formula & symmetry & system & theory & result \\
\hline
SnTeSe4 & P2/m & - & HSE06 + spin-orbit coupling & undoped thermopower at 300 K with ∇T along the direction of best electrical conduction 35 μV/K; undoped thermopower at 600 K with ∇T along the direction of best electrical conduction 14 μV/K; undoped thermopower at 900 K with ∇T along the direction of best electrical conduction 9 μV/K; Seebeck coefficient α without doping (second most conductive axis, T = 300 K) 13 μV/K; Seebeck coefficient α without doping (second most conductive axis, T = 600 K) 71 μV/K; Seebeck coefficient α without doping (second most conductive axis, T = 900 K) 59 μV/K \\
HfSnO$_4$ & Cmmm & p-type carriers & HSE06 + spin-orbit coupling & S (600 K, doping 1e+18 cm⁻³) 658 μV/K; S (600 K, doping 1e+19 cm⁻³) 460 μV/K; S (600 K, doping 1e+20 cm⁻³) 266 μV/K; S (600 K, doping 1e+21 cm⁻³) 109 μV/K \\
C$_2$H$_3$O$_3$PPb & R$\bar{3}$ & - & r2SCAN+rVV10 & phonon contribution to the Helmholtz free energy (T = 50 K) 154 meV per atom; phonon contribution to the Helmholtz free energy (T = 100 K) 151 meV per atom; phonon contribution to the Helmholtz free energy (T = 200 K) 141 meV per atom; phonon contribution to the Helmholtz free energy (T = 298 K) 126 meV per atom; phonon contribution to the Helmholtz free energy (T = 600 K) 52 meV per atom; phonon contribution to the Helmholtz free energy (T = 1000 K) -89 meV per atom \\
Li$_4$(OH)$_3$Br & P2$_1$/m & n-type conduction & HSE06 + spin-orbit coupling & largest ratio of power factor to scattering time at 300 K 3.1 ×10¹⁰ W/(m K² s); largest ratio of power factor to scattering time at 600 K 8.5 ×10¹⁰ W/(m K² s); largest ratio of power factor to scattering time at 900 K 15 ×10¹⁰ W/(m K² s) \\